DFT results

| crystal | symmetry | method | high-frequency dielectric constant ε∞ (r2SCAN) |
|---|---|---|---|
| Tl2CuVSe4 | C2 | r²SCAN | 9.34 |
| MgHfGe3O9 | R-3 | r²SCAN | 3.85 |
| cubic beryllium aluminate (BeAl₂O₄) | Fd3̄m | r²SCAN | 2.99 |
| cubic CeO₁₆Th₇ | Fm3̄m | r²SCAN | 4.83 |
| orthorhombic arsenic trioxide (As₄O₆) | Cmcm | r²SCAN | 2.57 |
| C2F4 | P21/c | r²SCAN | 1.93 |
| monoclinic AlCd₂O₆Ta | P2₁/c | r²SCAN | 4.65 |
| monoclinic O₁₂SbW₂Y₃ | Pc | r²SCAN | 5.08 |
| cubic BaCaH₆KLi | F4̄3m | r²SCAN | 3.64 |
| orthorhombic LaYO3 | Pnma | r²SCAN | 4.25 |
| rhombohedral BaBiO₆TlW | R3 | r²SCAN | 5.83 |
| SrPbSeS | P4/mmm | r²SCAN | 9.91 |
| MgTe6O13 | R-3 | r²SCAN | 4.74 |
| cubic Al₂HgO₄ | Fd3̄m | r²SCAN | 4.07 |
| α-Ga₄GeO₈ | C2/m | r²SCAN | 3.62 |
| OsSbS | P21/c | r²SCAN | 16.05 |
| (CO2)(TeF6) | R-3 | r²SCAN | 1.95 |
| orthorhombic As₄S₂Se | Pnma | r²SCAN | 5.89 |
| HgZn3Te4 | I-42m | r²SCAN | 8.94 |
| cubic Ac₃GeKTe₃ | I4₁32 | r²SCAN | 9.24 |
| rhombohedral As₂Ca₈Cd₂S₇ | R3̄m | r²SCAN | 5.71 |
| orthorhombic BBeCN₃ | C222₁ | r²SCAN | 4.56 |
| cubic GePtSe | P2₁3 | r²SCAN | 20.11 |
| perovskite GaO₃Y | Pnma | r²SCAN | 4.19 |
| K2W2O7 | P21/c | r²SCAN | 3.80 |
| orthorhombic F₃K₃NbO₃Tl | Aem2 | r²SCAN | 3.28 |
| stannite copper magnesium tin sulfide | - | r²SCAN | 7.70 |
| tetragonal Cu₂MgSnTe₄ | I4̄ | r²SCAN | 13.50 |
| orthorhombic InNa₅O₄ | Pmmn | r²SCAN | 2.92 |
| Sr9Bi4O3 | I4mm | r²SCAN | 7.75 |
| monoclinic silver metaborate (AgBO₂) | Cc | r²SCAN | 3.30 |
| tetragonal Ba₃I₂Lu₂O₅ | I4/mmm | r²SCAN | 3.95 |